Simulation summary

HSE06 gives ordered LaCoGe$_{0.5}$Si$_{0.5}$ in P4mm, #99 (remark: doubtful: it relaxed to a cell whose proportions differ from the given one's by over 8%) a ΔE$_{f}$ of -0.74 eV atom⁻¹.